Calculations on an ordered monolayer of the carboxylic acid C13H26O2 (R-COOH → RCOO* + H*, R = dodecyl, H* on a surface anion) on adsorbate-free monoclinic HfO$_{2}$(001) surface (surface density 2.53 molecules per nm², 2 in each cell) with rev-vdW-DF2 (remark: this kind of calculation missed its lab check; such changes were mostly too negative; includes a rearrangement of the surface) yield a Φ$_{coated}$ − Φ$_{uncoated}$ (step in E$_{vac}$ at zero band bending) of -1.75 eV.
Calculations on an ordered monolayer of the thiol C11H24S (R-SH → RS* + H*, R = undecyl, H* on a surface anion) on bare monoclinic ZrO2(-111) (2.25 molecules per nm², 1 per cell) with BEEF-vdW on rev-vdW-DF2 geometries (remark: this kind of calculation missed its lab check; such changes were mostly too negative) yield a Φ$_{coated}$ − Φ$_{uncoated}$ (step in E$_{vac}$ at zero band bending) of -0.63 eV.
With r2SCAN+rVV10 on rev-vdW-DF2 geometries, we obtain for an ordered monolayer of the silanetriol C10H7F17O3Si (O-H* + R-Si(OH)3 → O-Si(OH)2R* + H2O, R = 1H,1H,2H,2H-perfluorodecyl) on hydroxylated α-Al$_{2}$O$_{3}$(0001) slab with 15.3 bridging OH per nm² of surface (surface density 2.56 molecules per nm², 1 in each cell) (remark: this kind of calculation missed its lab check; such changes were mostly too negative; the silanes aren't cross-linked) a Φ$_{coated}$ − Φ$_{uncoated}$ (step in E$_{vac}$ at zero band bending) of 0.54 eV.
Calculations on an ordered monolayer of the carboxylic acid C7H6O2 (R-COOH → RCOO* + ½ H2, R = phenyl) on clean Co(0001) (surface density 4.76 molecules per nm², 2 in each cell) with r2SCAN+rVV10 on rev-vdW-DF2 geometries (remark: this kind of calculation missed its lab check; such changes were mostly too negative) yield a ΔWF upon coating of -1.85 eV.
Calculations on an ordered monolayer of the carboxylic acid C5H10O2 (R-COOH → RCOO* + ½ H2, R = butyl) on clean Ta(110) (surface density 5.21 molecules per nm², 2 in each cell) with BEEF-vdW on rev-vdW-DF2 geometries (remark: this kind of calculation missed its lab check; such changes were mostly too negative; a carboxylate has bent over, and binds through its carbon too) yield a ΔWF upon coating of -2.14 eV.
With BEEF-vdW on rev-vdW-DF2 geometries, we obtain for an ordered monolayer of the phosphonic acid C12H24F3O3P (R-PO(OH)2 → RPO3H* + ½ H2, R = 12,12,12-trifluorododecyl) on clean Cu(111) (surface density 3.04 molecules per nm², 1 in each cell) (remark: this kind of calculation missed its lab check; such changes were mostly too negative) a ΔWF upon coating of -0.20 eV.
With optB88-vdW on rev-vdW-DF2 geometries, we obtain for an ordered monolayer of the phosphonic acid C6H7O3P (R-PO(OH)2 → RPO3H* + ½ H2, R = phenyl) on bare W(110) (3.54 molecules per nm², 1 per cell) (remark: this kind of calculation missed its lab check; such changes were mostly too negative; noisy by about 0.05 eV) a ΔWF upon coating of -2.24 eV.
Calculations on an ordered monolayer of the carboxylic acid C5H10O2 (R-COOH → RCOO* + H*, R = butyl, H* on a surface anion) on adsorbate-free anatase TiO$_{2}$(101) (surface density 2.58 molecules per nm², 1 in each cell) with BEEF-vdW on rev-vdW-DF2 geometries (remark: this kind of calculation missed its lab check; such changes were mostly too negative) yield a Φ$_{coated}$ − Φ$_{uncoated}$ (step in E$_{vac}$ at zero band bending) of -1.23 eV.
Calculations on an ordered monolayer of the phosphonic acid C8H19O3P (R-PO(OH)2 → RPO3H* + ½ H2, R = octyl) on clean Ir(111) (surface density 4.49 molecules per nm², 2 in each cell) with optB88-vdW on rev-vdW-DF2 geometries (remark: this kind of calculation missed its lab check; such changes were mostly too negative; noisy by about 0.05 eV) yield a ΔWF upon coating of -2.37 eV.
Calculations on an ordered monolayer of the phosphonic acid C8H19O3P (R-PO(OH)2 → RPO3* + H2, R = octyl) on bare Mo(110) (3.58 molecules per nm², 1 per cell) with optB88-vdW on rev-vdW-DF2 geometries (remark: this kind of calculation missed its lab check; such changes were mostly too negative; noisy by about 0.05 eV) yield a ΔWF upon coating of -1.81 eV.
Calculations on an ordered monolayer of the alcohol C4H10O (R-OH → RO* + H*, R = butyl, H* on a surface anion) on bare Cu2O(111) (3.23 molecules per nm², 1 per cell) with rev-vdW-DF2 (remark: this kind of calculation missed its lab check; such changes were mostly too negative; a non-stoichiometric surface may be more stable; protons moved, so the layer isn't quite the equation's product; includes a rearrangement of the surface) yield a Φ$_{coated}$ − Φ$_{uncoated}$ (step in E$_{vac}$ at zero band bending) of -1.88 eV.
Calculations on an ordered monolayer of the carboxylic acid C12H24O2 (R-COOH → RCOO* + ½ H2, R = undecyl) on clean Ru(0001) (surface density 3.97 molecules per nm², 1 in each cell) with optB88-vdW on rev-vdW-DF2 geometries (remark: this kind of calculation missed its lab check; such changes were mostly too negative; noisy by about 0.05 eV) yield a ΔWF upon coating of -1.46 eV.
Calculations on an ordered monolayer of the alcohol C4H10O (R-OH → RO* + H*, R = butyl, H* on a surface anion) on bare monoclinic WO3(001) (1.84 molecules per nm², 1 per cell) with optB88-vdW on rev-vdW-DF2 geometries (remark: this kind of calculation missed its lab check; such changes were mostly too negative; protons moved, so the layer isn't quite the equation's product) yield a Φ$_{coated}$ − Φ$_{uncoated}$ (step in E$_{vac}$ at zero band bending) of -1.28 eV.
Calculations on an ordered monolayer of the phosphonic acid C18H39O3P (R-PO(OH)2 → RPO3* + H2, R = octadecyl) on unfunctionalized TiN(100) (surface density 3.74 molecules per nm², 1 in each cell) with r2SCAN+rVV10 on rev-vdW-DF2 geometries (remark: this kind of calculation missed its lab check; such changes were mostly too negative) yield a ΔWF upon coating of 0.83 eV.
With r2SCAN+rVV10 on rev-vdW-DF2 geometries, we obtain for an ordered monolayer of the alkene C13H26 (Si-H* + R-CH=CH2 → Si-CH2CH2R*, R = undecyl) on Si(111), with one H on each top Si atom (3.13 molecules per nm², 2 per cell) (remark: this kind of calculation missed its lab check; such changes were mostly too negative) a Φ$_{coated}$ − Φ$_{uncoated}$ (step in E$_{vac}$ at zero band bending) of -0.61 eV.
With rev-vdW-DF2, we obtain for an ordered monolayer of the carboxylic acid C9H18O2 (R-COOH → RCOO* + ½ H2, R = octyl) on clean Ag(111) (surface density 3.97 molecules per nm², 2 in each cell) (remark: this kind of calculation missed its lab check; such changes were mostly too negative) a ΔWF upon coating of -0.24 eV.